First-principles data

Compound, Symmetry, Functional, Average volume per atom [Å3/atom]
TaNbW2, Fm-3m, PBEsol, 16.5